Simulation summary

PBEsol on r2SCAN geometries predicts that the mean line of the regular Al atoms inside the electrode in a stack of amorphous HfO2 between Ti3AlC(001) electrodes (remark: one small model of the interface; the frozen core made Al's shifts 12% off in test molecules) has a σ(ΔE_B) over atoms for Al 2p (initial state) of 0.05 eV.
PBEsol on HSE06 geometries predicts that the mean line of the regular Al atoms inside the amorphous Al2O3 in a stack of Al2O3 on Ge(001) (remark: one small model of the interface; the frozen core made Al's shifts 12% off in test molecules) has a σ(ΔE_B) over atoms for Al 2p (initial state) of 0.36 eV.